formula & case & functional & remark & EB(Nb 3d5/2) (E_vac = 0, calibrated to one experimental line) [eV] \\
\hline
gaseous pentaethoxoniobium (Nb(OEt)5) & Nb atom (bonded to 5 O), in the isolated-molecule limit & PBEsol ΔSCF on r²SCAN+rVV10 geometries & its lab check passed, but lacked some of these elements; its calibration, in a metal, may not carry over; less sure for a transition metal in a compound & 211.58 \\